Computed values

1. Hf(10-10) on top of Si₂N₂O(110): r2SCAN+rVV10 (remark: this method failed a lab check: work of separation) interface separation energy 3.17 J/m^2
2. Si(110) on top of GaAs(110): r2SCAN+rVV10 interface separation work (W_sep) 2.40 J/m^2, closest atomic contact across the interface 2.39 Å, interface dipole barrier 0.27 eV
3. LaPd₃(110) on top of Nb₅Se₄(100): r2SCAN+rVV10 interface separation energy 1.33 J/m^2, minimum distance across the interface d_min 2.46 Å, ΔΦ (LaPd₃ relative to Nb₅Se₄) 0.12 eV
4. TaAs₂(20-1) on top of triclinic HfZrO₄(101) [baddeleyite (-101)]: r2SCAN+rVV10 (remark: this method failed a lab check: work of separation) interface separation energy 1.31 J/m^2
5. Cu₆Sn₅(001) on top of ZrCoBi(110): r2SCAN+rVV10 (remark: this method failed a lab check: work of separation) interface separation energy 2.05 J/m^2
6. Pb(001)/Ni₂B(112) (CuAl2 type) stack: r2SCAN+rVV10 work of interfacial separation per unit area 2.13 J/m^2, W_ad (capped at 2γ_metal) 0.93 J/m^2, contact angle 0 °, separation between the metal and substrate slabs 1.54 Å
7. ScSe(100) on top of FePt(001): r2SCAN+rVV10 interface separation energy 2.77 J/m^2, minimum distance across the interface d_min 2.78 Å, ΔΦ (ScSe relative to FePt) -2.14 eV
8. Pm-3m PrMg(110) on Pbam Bi2Al4O9(010): r2SCAN+rVV10 (remark: this method failed a lab check: work of separation) interface separation energy 3.34 J/m^2
9. YZn(100) on top of Pd₃P₂S₈(0001): r2SCAN+rVV10 (remark: this method failed a lab check: work of separation) interface separation energy 2.19 J/m^2
10. ScGe₂(010) on top of Sb₂S₃(100): r2SCAN+rVV10 (remark: this method failed a lab check: work of separation) interface separation energy 1.19 J/m^2
11. Ag(111) on top of YPO₄(110): r2SCAN+rVV10 (remark: this method failed a lab check: work of separation) interface separation energy 0.58 J/m^2
12. Mg(0001)/CaF₂(110) (fluorite type) stack: r2SCAN+rVV10 (remark: this method failed a lab check: a work of adhesion's change between two substrates) work of interfacial separation per unit area 0.47 J/m^2, W_ad (capped at 2γ_metal) 0.47 J/m^2, contact angle 107 °